BLYP predicts that perovskite KCuF3 (space group I4/mcm) (remark: the highest polar mode's) has a TO phonon at Γ of 455 cm⁻¹. Measurements on CoCl2 (R-3m) find a = 3.553, c = 17.41 Å (CdCl2 type, 298 K). r2SCAN meta-GGA gives CdCl2-type CoCl2 (space group R-3m) a lattice constant a of 3.549 Å and a lattice constant c of 17.994 Å.